Computed values

Ta2Ra2O7 (space group Cmcm), (010) slab / r²SCAN+rVV10 / surface energy σ: 0.47 J/m2
Al4Sc2Be2O11 (space group C2/c), (110) slab / r2SCAN meta-GGA / surface energy σ: 1.60 J/m2
Pr4Cu2Te3 (space group C2/m), (112) surface / r2SCAN meta-GGA (remark: perhaps lowered by a distortion) / surface energy σ: 0.60 J/m2
AlSr3N3 (space group Cmce), (001) slab / r²SCAN+rVV10 / surface energy σ: 0.86 J/m2
Ta4Ba3O12 (space group Im-3m), (411) slab / r2SCAN meta-GGA / surface energy σ: 1.23 J/m2
AlScSr2O5 (space group Ima2), (110) slab / r2SCAN meta-GGA / surface energy σ: 1.48 J/m2
CdS2 (space group Pbca), (001) slab / r²SCAN+rVV10 / surface energy σ: 0.45 J/m2
AlGaYbSe2S2 (space group P4), (111) slab / r2SCAN meta-GGA (remark: perhaps lowered by a distortion) / surface energy σ: 0.60 J/m2